DFT results

Q: What does r²SCAN on r²SCAN+rVV10 geometries give for a surface Ru atom (bonded to 9 Ru, and to S of the adsorbate; level with the adsorbate-free surface's top heavy atom; one of 2 alike) beside reacted SOCl2 (split into OS (on Ru) and 2 × Cl (on Ru)) on bare Ru(0001) (coverage 0.99 per nm²) (remark: other products may be lower)?
A: The atoms-in-molecules (AIM) charge on Ru in the ground state is 0.05 e and the QTAIM charge of Ru in the presence of the core hole, including the hole's charge is -0.25 e.

Task: estimate the r²SCAN on r²SCAN+rVV10 geometries result for a surface Ru atom (bonded to H, 6 Al and 4 Ru, and to C of the adsorbate; 0.1 Å above the adsorbate-free surface's top heavy atom) beside reacted SiMe3F (split into C2H6FSi (on Ru) and CH3 (on Ru)) on bare RuAl(110) (coverage 1.00 per nm²) (remark: other products may be lower).
Answer: atoms-in-molecules (AIM) charge on Ru in the ground state -1.64 e and QTAIM charge of Ru in the presence of the core hole, including the hole's charge -1.50 e